With r²SCAN+D3(BJ), we obtain for Ra2NaO6Br (space group No. 225) (in the unit cell of NaRa2O6I) (remark: without LO-TO splitting) a highest zone-center phonon of 610 cm-1.

With HSE06, we obtain for NiPdGe (space group No. 129) (under biaxial strain of -0.75% in the (110) plane) a density of states within about 0.2 eV of the Fermi level of 0.130 states/eV per atom, an energy relative to the unstrained cell of 1.616 meV/atom and a mean in-plane stress, positive in tension of -2.640 GPa.

With rVV10, we obtain for Al2Ga2Te5Se (space group No. 8) a hole mass (harmonic mean over directions) of 1.045 m_e, a shear modulus (Hill average) of 15.96 GPa, a Young's modulus (Hill average) of 41.01 GPa, a highest zone-centre vibration of the computed cell of 271.3 cm⁻¹, an energy of mixing from GaAlSe3 and GaAlTe3 in the Cmc21 structure of 10.93 meV/atom and a Poisson's ratio (Hill average) of 0.285.

Calculations on Cu8NbTaTi2 (space group No. 12) (under biaxial strain of +2% in the (010) plane) with r2SCAN yield a density of states within about 0.4 eV of the Fermi level of 0.421 states/eV per atom, an energy relative to the unstrained cell of 11.12 meV/atom and a mean in-plane stress, positive in tension of 6.671 GPa.

With r2SCAN, we obtain for GaCdAgSe3 (space group No. 8) (remark: doubtful: the gap is so narrow that the bands may be inverted) an electron effective mass of 0.07 m_e.

Calculations on AlMoTaTi3 (space group No. 139) with optB86b-vdW yield a volume of 16.4 Å³/atom.

Calculations on Pb3CdTe4 (space group Pmmm) (-2% biaxial strain in the (001) plane) with r2SCAN (remark: doubtful) yield an energy relative to the unstrained cell of 7.503 meV/atom.

Calculations on Al2LaBaO6 (space group No. 225) with SevenNet-l3i5 (machine-learned potential) yield a longitudinal speed of sound in a polycrystal of 6.699 km/s, a transverse speed of sound in a polycrystal of 3.602 km/s and an elastic Debye temperature of 527.2 K.

With r2SCAN, we obtain for Mg2LaTaSe6 (space group R-3) a lowest optical phonon at the zone centre (negative if imaginary) of -38.38 cm⁻¹.

Calculations on Zn2SeS (space group No. 8) with r2SCAN yield a static dielectric constant of 8.9.

Calculations on Rb2AuCuSe2 (space group C2/m) (on the lattice of Rb2AuCuTe2) with HSE06 yield a computed band gap of 2.24 eV.

Calculations on Bi2Ag3K3 (space group No. 166) with SevenNet-0 (machine-learned potential) yield a volume of 33.6 Å³/atom.

With LDA, we obtain for Cd5SSeTe3 (space group No. 160) (+0.8% [0001] uniaxial strain) an energy relative to the unstrained cell of 0.355 meV/atom and a uniaxial stress, positive in tension of 0.461 GPa.

With r2SCAN, we obtain for Al2SrTe4 (space group No. 97) a volume of 33.9 Å³/atom.

With PBEsol, we obtain for Zn2Ni3W (space group No. 123) a density of states within about 0.2 eV of the Fermi level of 0.529 states/eV per atom, a shear modulus (Hill average) of 93.65 GPa, a Young's modulus (Hill average) of 243.2 GPa, an elastic constant C11 of 353.9 GPa, an elastic constant C12 of 113.2 GPa and an elastic constant C13 of 162.9 GPa.

With PBEsol, we obtain for Zn3SrBaO5 (space group No. 38) a formation energy of -1.79 eV/atom.